BaHg [Pm-3m] | r²SCAN | ΔH_f -0.59 eV atom⁻¹
monoclinic LuSbSe3 [C2/c] | r2SCAN+rVV10 | elastic shear modulus 17 GPa | Young's modulus 41 GPa
monoclinic Al2CdSiP4 [Pc] | r2SCAN+rVV10 | net spin moment 0.00 μ_B/atom
cubic SnSi2N4 [Fd-3m] | r²SCAN | theoretical density 5.59 g/cm3 | formation energy ΔE_cp relative to the most competing phases 228 meV per atom | cohesive energy per atom 5.15 eV atom⁻¹
TbAgSe2 [Pnma] | r²SCAN | incompressibility 53 GPa
hexagonal B6O3N4 [P63/m] | r2SCAN+rVV10 (remark: no self-trapped carrier was found) | E_ST (hole) 0.00 eV
orthorhombic ThCu2Te3 [Cmcm] | r2SCAN+rVV10 | elastic shear modulus 29 GPa | Young's modulus 76 GPa
monoclinic TaZr5N6 [C2/m], (131) facet | r²SCAN | WF 2.30 eV
tetragonal BeZnS2 [I-42d] | HSE | calculated band gap 4.15 eV
tetragonal TiZrSi [I4/mmm] | GGA-PBEsol | theoretical density 5.42 g/cm3 | formation energy ΔE_cp relative to the most competing phases 25 meV per atom | DOS at the Fermi level 0.88 per eV per atom
hexagonal Ta4AlS8 [P63/mmc], (0001) facet | the study of adsorption in HSE06 (starting from r2SCAN's structures) | HSE06 adsorption energy of H -0.97 eV
tetragonal AlPd2CsGe [I4/mmm] | r2SCAN+rVV10 | incompressibility 30 GPa
orthorhombic GaIn3N4 [Pmn21], (210) facet | r²SCAN | IP 5.33 eV
Rb2HI [R-3m] | HSE | calculated band gap 4.43 eV
spinel magnesium chromite | r²SCAN | ΔH_f -2.64 eV atom⁻¹ [experiment: formation enthalpy = -1784.1 kJ/mol, or -2.6415 eV/atom (298 K)]
orthorhombic Cu2Bi2Pb2O4TeSe [Pmma] | r2SCAN+rVV10 | ΔH_f -0.89 eV atom⁻¹
Ca15NiO16 [Immm] | r2SCAN0 | ΔH_f -3.10 eV atom⁻¹
tetragonal Ir4Ni2Sr2KSi4As2 [I4/mmm] | r²SCAN | theoretical density 8.01 g/cm3 | formation energy ΔE_cp relative to the most competing phases 119 meV per atom | cohesive energy per atom 5.13 eV atom⁻¹ | DOS at the Fermi level 0.34 per eV per atom
tetragonal osmium dioxide [P42/mnm] | r²SCAN | theoretical density 11.59 g/cm3 | formation energy ΔE_cp relative to the most competing phases -33 meV per atom | cohesive energy per atom 5.65 eV atom⁻¹ | DOS at the Fermi level 0.35 per eV per atom [experiment: density = 11.4 g/cm³ (tetragonal, 298 K), cohesive energy = 5.47 eV per atom (heats of formation)]
tetragonal CuCoFe4As4 [I-4] | r²SCAN | volume per atom 14.9 A^3/atom
Cs3ThRu4Si2P2 [P4/nmm] | r2SCAN+rVV10 | volume per atom 34.1 A^3/atom
monoclinic V6La5Na5O26 [Pm] | r2SCAN+U | volume per atom 14.8 A^3/atom
tetragonal Al2Fe4TaTi [P4/mmm] | r²SCAN | ΔH_f -0.27 eV atom⁻¹
In8W7Se22 [P-6] | r²SCAN | ΔH_f -0.60 eV atom⁻¹
Hf3Ge2Nb2N4 [P-6m2] | r²SCAN | ΔH_f -1.26 eV atom⁻¹
tetragonal Ga6VTi [P4/mmm], (110) facet | r2SCAN+rVV10 | WF 4.24 eV
rhombohedral GaPt7O15F [R3] | B3LYP | ΔH_f -0.63 eV atom⁻¹
Cs18Br19 [P2/m] | r2SCAN+rVV10 | theoretical density 4.23 g/cm3 | formation energy ΔE_cp relative to the most competing phases 25 meV per atom | cohesive energy per atom 3.12 eV atom⁻¹
chalcostibite CuSbS2 [Pnma], (001) surface | r2SCAN+D4 | γ_surf 0.35 J m⁻²
Pd5AgAu3In [C2/m], (221) surface | r²SCAN | γ_surf 1.15 J m⁻²
C14 Co3W2Si, (11-23) facet | r²SCAN | γ_surf 3.06 J m⁻²
tetragonal AgCuTi2 [P4/nmm] | r²SCAN | ΔH_f -0.09 eV atom⁻¹